DFT results

Task: estimate the r²SCAN with HSE06 band edges result for an Y self-interstitial in Y<sub>2</sub>O<sub>2</sub>Te (yttrium oxytelluride) (I4/mmm) (remark: further charges may be stable).
Answer: unpaired electrons (charge +3) 0.00, unpaired electrons (charge +2) 1 and unpaired electrons (charge +1) 0.00